* coincidence interface of NiAl(110) with Ta-terminated WC-type TaN(0001), matched at 13:20 surface cells, rotated by 16.1°, TaN strained by 1.5% and -0.6%: r2SCAN (remark: an idealized interface) nearest-neighbor Al-N distance across the interface 3.79 Å, nearest-neighbor Al-Ta distance across the interface 2.63 Å, nearest-neighbor Ni-N distance across the interface 3.62 Å, nearest-neighbor Ni-Ta distance across the interface 2.47 Å